wurtzite GaN, pair made of B at the Ga position and Sc at the Ga position, charge +1, spin 1/2, about Cs symmetry, nucleus: Ga with 4 N at 1.94 to 1.95 Å, 3.49 Å from the atom with the most spin by DD-PBE0 on HSE06 geometries (remark: the isotropic part lacks core polarization) => ⁶⁹Ga isotropic hyperfine coupling -9.60 MHz, ⁶⁹Ga anisotropic hyperfine parameter b (A∥ = a + 2b) 0.47 MHz